Simulation summary

[DFT (r2SCAN)] bismuth orthoniobate (BiNbO₄) (P1̄, #2): ΔE relative to P4̄m2 = -270.8 meV atom⁻¹
[SevenNet-l3i5+D3(BJ) (machine-learned potential)] wolframite-type scandium orthotantalate (P2/c, #13): ΔE relative to P4̄m2 = -148.1 meV atom⁻¹
[vdW-DF] fergusonite yttrium orthotantalate (C2/c, #15): ΔE relative to P4̄m2 = -254.9 meV atom⁻¹
[DFT (PBE)] AlTaO4 (P2/c): ΔE relative to P4̄m2 = -204.5 meV atom⁻¹
[BLYP] hafnium zirconate (HfZrO₄) (I4₁/a, #88): ΔE relative to P4̄m2 = 0.48 meV atom⁻¹
[SevenNet-0 (machine-learned potential)] HfSnO₄ (Cmmm, #65): ΔE relative to P4̄m2 = -100.0 meV atom⁻¹